First-principles data

Formula  System  Method  Remark  Result
the gas-phase reaction CH2CCH2 → CH2CCH + H  -  ωB97M(2)//PBE0-D3(BJ)  -  reaction enthalpy at 298 K 380.3 kJ/mol
W(110) without adsorbates  one impact of a neutral 50 eV Ar atom, launched straight down at a 0 K slab, toward a spot 0.1 Å from the highest W atom, on a line 0.10 Å from a top W and 1.48 Å from another W 2.1 Å below the top  r2SCAN molecular dynamics  not checked against measurements; one trajectory, not a mean  substrate broken-bond count (final state) 0.00